{"formula": "Ru2CeP2", "sg": "I4/mmm", "xc": "DFT-r2SCAN", "states at the Fermi level [per eV per atom]": 0.61}
{"formula": "K3PoS2", "sg": "P-62m", "xc": "r2SCAN+rVV10", "states at the Fermi level [per eV per atom]": 0.24}